Calculated properties

rev-vdW-DF2 run on VSnSe₃Te (#6), lattice fixed to that of VPtSe₃Te finished: DOS within ~0.2 eV of EF = 0.652 states/eV per atom, spin polarization near the Fermi level = 47.31 %, maximum site-projected spin moment = 1.184 μ_B
PET-OMat-S (machine-learned potential) run on NaAg₂GeSi (#107) finished: elastic constant C44 = 13.50 GPa, VRH Poisson's ratio = 0.363, aggregate compressional wave velocity VP = 3.685 km s⁻¹, transverse acoustic velocity vT in polycrystalline form = 1.710 km s⁻¹, Debye temperature from elastic constants = 209.7 K
DFT (PBEsol) run on LaMnSiN (P4/nmm), spins alternating (001) planes finished: magnetic moment per atom = 0.00 μB per atom
hybrid DFT (HSE06) run on Tm₃PbC (#221) finished: computed E_gap = 0.00 eV
MACE-MPA-0 (machine-learned potential) run on B₇NP₆ (#160) finished: elastic constant C44 = 82.12 GPa, VRH Poisson's ratio = 0.285, empirical Vickers hardness estimate = 12.56 GPa, aggregate compressional wave velocity VP = 9.565 km s⁻¹, transverse acoustic velocity vT in polycrystalline form = 5.247 km s⁻¹, Debye temperature from elastic constants = 787.4 K
MACE-MPA-0 (machine-learned potential) run on La₂MnO₄ (#139) finished: volume per atom = 14.4 Å3/atom
DFT (LDA) run on GaCoF₆ (#148), at a pressure of 5 GPa finished: magnetic moment per atom = 0.50 μB per atom
HSE12s run on NaUO₄ (#166), +3.6% isotropic strain within the (0001) plane finished: computed E_gap = 0.00 eV
DFT (PBEsol) run on Mn₂IrRh₂PtAl₂ (#82) finished: volume per atom = 13.6 Å3/atom
PBEsol+SOC run on VMnPd₆ (#123) finished: magnetic moment per atom = 0.59 μB per atom
evGW@r²SCAN run on ilmenite CdSnO3 (R-3), -2.4% uniaxial strain along [1-100] finished: computed E_gap = 3.09 eV [experiment: unstrained CdSnO3 (ilmenite, R-3): band gap 3.07 eV]
hybrid DFT (HSE06) run on Cs₂CdSe₂ (#72) finished: computed E_gap = 2.86 eV